Calculated properties

Formula  System  Method  Remark  Classical hole trapping barrier from configuration-coordinate potential energy curves, defect charge +3 before capture [eV]
monoclinic gallium oxide  Te_O center, on O bonded to 3 Ga at 1.91 Å on average, magnetization 0 μB per cell at charge +4 and 1 μB per cell at charge +3  HISS  the same atoms are lower as another defect; a lower electronic state was found; one charge is never the lowest (negative U); one vibration describes it poorly; an unsure charge correction; the host also self-traps holes; such barriers missed their lab check, and real ones can be far lower  0.14